| Crystal | System | Functional | Remark | Result |
|---|---|---|---|---|
| an O vacancy with added S near the interface of amorphous HfO2 on amorphous InGaZn4O7 | 0.2 Å into the amorphous HfO2 from interface 1 | DFT-HSE06 | one site in one model; the defect moves or rebonds away from this site; a lower structure may be missing; the passivant doesn't stay bonded at the defect; includes a wider rearrangement of the stack; an unsure charge correction; its depth differs with its charge; not checked against measurements | binding energy (positive if bound) relative to a free S atom (Fermi level at the VBM of amorphous InGaZn4O7) 10.15 eV; binding energy (positive if bound) relative to a free S atom (Fermi level at mid-gap of amorphous InGaZn4O7) 5.21 eV |
| O vacancy with added S near the amorphous SiO2/amorphous InGaZnO4 interface | 1.6 angstroms inside the SiO2 (amorphous) from interface 1 | DFT-HSE06 | one site in one model; not checked against measurements | binding energy (positive if bound) relative to a free S atom (charge +2 before and after) 0.54 eV; binding energy (positive if bound) relative to a free S atom (charge 0 before and after) 4.95 eV; binding energy (positive if bound) relative to a free S atom (Fermi level at the VBM of amorphous InGaZnO4) 0.54 eV; binding energy (positive if bound) relative to a free S atom (Fermi level at mid-gap of amorphous InGaZnO4) 1.23 eV; binding energy (positive if bound) relative to a free S atom (Fermi level at the CBM of amorphous InGaZnO4) 3.86 eV |
| threefold-coordinated Si defect (bonded to three Si) to which S is added, near the interface of HfO2 on (001)-oriented Si | 0.6 Å deep in Si, interface 1, top HfO2/Si(001) interface | DFT-HSE06 | one site in one model; a nearby site is lower; a lower state of another sort isn't counted; the site was built around H, so may be tight; a lower structure may be missing; the passivant also bonds to other atoms; includes a wider rearrangement of the stack; not checked against measurements | binding energy (positive if bound) relative to a free S atom (charge +1 before and after) 3.54 eV |
| O vacancy with added S near the interface of monoclinic HfO2(001) on amorphous SiO2 | z = 0.2 Å into m-HfO2, with z = 0 at interface 1 | DFT-r2SCAN | one site in one model; the defect moves or rebonds away from this site; includes a wider rearrangement of the stack; not checked against measurements | binding energy (positive if bound) relative to a free S atom (charge +2 before and after) 1.68 eV; binding energy (positive if bound) relative to a free S atom (charge +1 before and after) 4.41 eV; binding energy (positive if bound) relative to a free S atom (Fermi level at the VBM of monoclinic HfO2) 1.68 eV |
| S-decorated V_O near the interface between amorphous Al2O3 and the (-201) face of β-Ga2O3 | 1.1 angstroms inside the Al2O3 (amorphous) from interface 1 | DFT-HSE06 | one site in one model; a lower structure may be missing; the passivant doesn't stay bonded at the defect; includes a wider rearrangement of the stack; its depth differs with its charge; not checked against measurements | binding energy (positive if bound) relative to a free S atom (Fermi level at the VBM of β-Ga2O3) 9.66 eV; binding energy (positive if bound) relative to a free S atom (Fermi level at mid-gap of β-Ga2O3) 2.21 eV |
| an O vacancy with added S near the interface of amorphous HfO2 on amorphous In2O3 | 2.0 Å into the amorphous HfO2 from interface 1 | HISS | one site in one model; a lower state of another sort isn't counted; a lower structure may be missing; includes a wider rearrangement of the stack; not checked against measurements | binding energy (positive if bound) relative to a free S atom (Fermi level at the VBM of amorphous In2O3) 12.67 eV; binding energy (positive if bound) relative to a free S atom (Fermi level at mid-gap of amorphous In2O3) 6.75 eV |